{"formula": "low-density amorphous InGaZnO4 (5.53 g/cm³)", "case": "O atom (bonded to 1 In, 2 Ga and 1 Zn at 1.89 to 2.21 Å), quenched sample no. 1, free of defects", "xc": "LAK on r²SCAN geometries", "remark": "such values missed their lab check; a learned potential made the glass", "¹⁷O quadrupole coupling constant (C_Q) [MHz]": 2.01}
{"formula": "amorphous mixed oxide of indium, gallium and zinc in the atomic proportions 2:1:1", "case": "O atom (bonded to 1 In, 2 Ga and 1 Zn at 1.84 to 2.44 Å), quenched sample no. 2, free of defects", "xc": "LAK on r²SCAN geometries", "remark": "such values missed their lab check; a learned potential made the glass", "¹⁷O quadrupole coupling constant (C_Q) [MHz]": -3.29}
{"formula": "amorphous mixed oxide of indium, gallium and zinc in the atomic proportions 1:1:2", "case": "O atom (bonded to 1 Ga and 2 Zn; 2.76 Å from the defect) at interstitial H (charge -1; as H on metal; nearest metals Ga at 1.6 Å, Zn at 2.1 Å, Ga at 2.6 Å, Zn at 2.7 Å and Ga at 3.1 Å)", "xc": "r²SCAN", "remark": "such values missed their lab check; a learned potential made the glass; usually not the lowest form at this charge", "¹⁷O quadrupole coupling constant (C_Q) [MHz]": 4.42, "asymmetry parameter η of the electric field gradient tensor": 0.40}
{"formula": "amorphous-phase In2O3", "case": "O atom (bonded to 4 In; to 3 In without the defect; 2.91 Å from the defect) at interstitial H (charge -1; as a hydroxyl; nearest metals In at 2.2 Å, In at 2.4 Å, In at 2.5 Å, In at 3.0 Å and In at 3.4 Å)", "xc": "LAK on r²SCAN geometries", "remark": "such values missed their lab check; a learned potential made the glass; it may ionize in a larger cell; metals trap two of the electrons, and in HSE06 such forms are almost never as stable as charge +1", "¹⁷O quadrupole coupling constant (C_Q) [MHz]": -3.93}
{"formula": "amorphous In-Zn oxide (In:Zn = 1:2)", "case": "O atom (bonded to 1 In and 3 Zn; 3.27 Å from the defect) at an O vacancy holding one H (charge +1; as H on metal; the missing O was bonded to 2 In and 2 Zn; nearest metals Zn at 1.9 Å, In at 2.1 Å, In at 2.3 Å, Zn at 2.9 Å and Zn at 3.5 Å)", "xc": "r²SCAN", "remark": "such values missed their lab check; a learned potential made the glass", "¹⁷O quadrupole coupling constant (C_Q) [MHz]": 1.70, "asymmetry parameter η of the electric field gradient tensor": 0.30}
{"formula": "Ga-Zn-O in the amorphous phase (Ga:Zn at. ratio 1:2)", "case": "O atom (bonded to 3 Ga; 3.37 Å from the defect) at an O vacancy holding two H (charge +2; as one H on metal and a hydroxyl; the missing O was bonded to 1 Ga and 3 Zn; nearest metals Ga at 1.9 Å, Zn at 1.9 Å, Zn at 2.1 Å, Zn at 2.8 Å and Zn at 3.3 Å)", "xc": "LAK on r²SCAN geometries", "remark": "such values missed their lab check; a learned potential made the glass", "¹⁷O quadrupole coupling constant (C_Q) [MHz]": 4.84}
{"formula": "amorphous mixed oxide of indium, gallium and zinc in the atomic proportions 1:1:4", "case": "O atom (bonded to 1 In and 3 Zn; 3.84 Å from the defect) at interstitial H (charge -1; as H on metal; nearest metals Zn at 1.7 Å, In at 1.8 Å, Zn at 2.6 Å, Ga at 3.2 Å and Zn at 3.2 Å)", "xc": "LAK on r²SCAN geometries", "remark": "such values missed their lab check; a learned potential made the glass; usually not the lowest form at this charge", "¹⁷O quadrupole coupling constant (C_Q) [MHz]": 2.15}
{"formula": "In-Ga-O in the amorphous phase (In:Ga at. ratio 1:5)", "case": "O atom (bonded to 1 In and 2 Ga at 1.83 to 2.10 Å), quenched sample no. 2, free of defects", "xc": "r²SCAN", "remark": "such values missed their lab check; a learned potential made the glass; the sign means little, as η is near 1", "¹⁷O quadrupole coupling constant (C_Q) [MHz]": 4.31, "asymmetry parameter η of the electric field gradient tensor": 0.93}
{"formula": "amorphous In-Ga-Zn oxide (In:Ga:Zn = 1:3:2)", "case": "O atom (bonded to 2 Ga and 1 Zn; 3.08 Å from the defect) at an O vacancy holding one H (charge -1; as H on metal; the missing O was bonded to 3 Ga; nearest metals Ga at 1.4 Å, In at 2.1 Å, Zn at 2.4 Å, Ga at 3.3 Å and Ga at 3.4 Å)", "xc": "LAK on r²SCAN geometries", "remark": "such values missed their lab check; a learned potential made the glass; metals trap two of the electrons, and in HSE06 such forms are almost never as stable as charge +1", "¹⁷O quadrupole coupling constant (C_Q) [MHz]": 5.82}
{"formula": "amorphous In-Ga-Zn oxide (In:Ga:Zn = 1:2:1)", "case": "O atom (bonded to 2 Ga and 1 Zn; to 3 Ga and 1 Zn without the defect; 2.65 Å from the defect) at an O vacancy (charge 0; the missing O was bonded to 1 In, 2 Ga and 1 Zn; nearest metals Ga at 1.6 Å, In at 1.7 Å, Ga at 2.1 Å, Zn at 2.5 Å and Zn at 3.6 Å)", "xc": "HSE06 on r²SCAN geometries", "remark": "such values missed their lab check; a learned potential made the glass", "¹⁷O quadrupole coupling constant (C_Q) [MHz]": -5.56}
{"formula": "amorphous mixed oxide of indium, gallium and zinc in the atomic proportions 5:1:6", "case": "O atom (bonded to 1 In and 3 Zn at 1.93 to 2.43 Å), quenched sample no. 2, free of defects", "xc": "r²SCAN", "remark": "such values missed their lab check; a learned potential made the glass", "¹⁷O quadrupole coupling constant (C_Q) [MHz]": -2.46, "asymmetry parameter η of the electric field gradient tensor": 0.80}
{"formula": "amorphous mixed oxide of indium, gallium and zinc in the atomic proportions 3:1:1", "case": "O atom (bonded to 1 In and 3 Zn; 3.93 Å from the defect) at an O vacancy holding one H (charge -1; as H on metal; the missing O was bonded to 2 In and 1 Zn; nearest metals In at 1.6 Å, In at 2.1 Å, In at 2.2 Å, Zn at 2.6 Å and Zn at 3.1 Å)", "xc": "HSE06 on r²SCAN geometries", "remark": "such values missed their lab check; a learned potential made the glass; it may ionize in a larger cell; metals trap two of the electrons, and in HSE06 such forms are almost never as stable as charge +1; the sign means little, as η is near 1", "¹⁷O quadrupole coupling constant (C_Q) [MHz]": -2.54}
{"formula": "In-Zn-O in the amorphous phase (In:Zn at. ratio 1:3)", "case": "O atom (bonded to 1 In and 3 Zn; 3.61 Å from the defect) at interstitial H (charge -1; as a hydroxyl; nearest metals Zn at 2.6 Å, In at 2.7 Å, In at 2.8 Å, Zn at 2.9 Å and Zn at 2.9 Å)", "xc": "LAK on r²SCAN geometries", "remark": "such values missed their lab check; a learned potential made the glass; it may ionize in a larger cell; metals trap two of the electrons, and in HSE06 such forms are almost never as stable as charge +1", "¹⁷O quadrupole coupling constant (C_Q) [MHz]": -2.23}
{"formula": "amorphous mixed oxide of indium, gallium and zinc in the atomic proportions 4:2:3", "case": "O atom (bonded to 3 In and 1 Zn; 3.40 Å from the defect) at an O vacancy (charge +2; the missing O was bonded to 1 In, 1 Ga and 2 Zn; nearest metals Zn at 2.3 Å, Zn at 2.3 Å, Ga at 2.9 Å, Ga at 3.2 Å and In at 3.7 Å)", "xc": "r²SCAN", "remark": "such values missed their lab check; a learned potential made the glass; includes a lasting rearrangement of the glass; the sign means little, as η is near 1", "¹⁷O quadrupole coupling constant (C_Q) [MHz]": 2.56, "asymmetry parameter η of the electric field gradient tensor": 0.90}
{"formula": "In-Ga-O in the amorphous phase (In:Ga at. ratio 3:1)", "case": "O atom (bonded to 3 In; 2.95 Å from the defect) at interstitial H (charge +1; as a hydroxyl; nearest metals Ga at 2.5 Å, In at 2.7 Å, Ga at 2.9 Å, Ga at 3.2 Å and In at 3.2 Å)", "xc": "r²SCAN", "remark": "such values missed their lab check; a learned potential made the glass", "¹⁷O quadrupole coupling constant (C_Q) [MHz]": 3.81, "asymmetry parameter η of the electric field gradient tensor": 0.27}
{"formula": "amorphous mixed oxide of indium, gallium and zinc in the atomic proportions 3:1:2", "case": "O atom (bonded to 1 In and 2 Zn; 3.89 Å from the defect) at interstitial H (charge -1; as a hydroxyl; nearest metals Zn at 2.5 Å, Ga at 2.6 Å, Zn at 2.6 Å, Zn at 2.6 Å and In at 2.7 Å)", "xc": "LAK on r²SCAN geometries", "remark": "such values missed their lab check; a learned potential made the glass; it may ionize in a larger cell; metals trap two of the electrons, and in HSE06 such forms are almost never as stable as charge +1; includes a lasting rearrangement of the glass", "¹⁷O quadrupole coupling constant (C_Q) [MHz]": 3.98}